Calculated properties

## CuAl5 (P2/m), (001) surface, film thickness 13.3 Å
EAM (force field) results
γ_surf: 0.92 J m-2

## TlBiTe2 (R-3m), (11-20) surface, film thickness 6.7 Å
PBE results
remark: doubtful: it includes the strain energy of another functional's geometry
γ_surf: 0.38 J m-2

## WCrGe2Si2 (Amm2), (010) surface, film thickness 9.1 Å
r2SCAN results
remark: doubtful
γ_surf: 1.98 J m-2

## K2Te (Fm-3m), (111) surface, film thickness 19.0 Å
rSCAN results
remark: doubtful: it includes the strain energy of another functional's geometry
γ_surf: 0.16 J m-2

## CuAuSn (I4/mmm), (001) surface, film thickness 19.2 Å
PBE results
remark: doubtful: it includes the strain energy of another functional's geometry
γ_surf: 0.67 J m-2

## beta-Ga2O3, (100) surface, film thickness 6.0 Å
CHGNet 0.3.0 (machine-learned potential) results
γ_surf: 0.23 J m-2

## bct In, (100) surface, film thickness 13.4 Å
LDA results
remark: doubtful: it includes the strain energy of another functional's geometry
γ_surf: 0.57 J m-2
experimental value: In (I4/mmm): mean surface energy = 0.63 J/m² (generally measured just below melting point)

## AgCoAl (I4mm), (110) surface, film thickness 6.1 Å
PBE results
remark: doubtful: it includes the strain energy of another functional's geometry
γ_surf: 1.58 J m-2